| Formula | System | Functional | Remark | N-N distance (bond that the reaction breaks) [Å] | N-N Mayer bond order (bond that the reaction breaks) | Ru-N distance (shorter bond that the reaction forms) [Å] | Ru-N Mayer bond order (shorter bond that the reaction forms) | Ru-N distance (longer bond that the reaction forms) [Å] | Ru-N Mayer bond order (longer bond that the reaction forms) |
|---|---|---|---|---|---|---|---|---|---|
| transition state for gas-phase oxidative addition of N₂H₄ to RuCl₄ to give Ru(NH₂)₂Cl₄ | step 2 of 2 along the triplet reaction coordinate | ωB97X-D3(BJ) | spin-contaminated | 2.16 | 0.28 | 1.91 | 0.96 | 2.08 | 0.57 |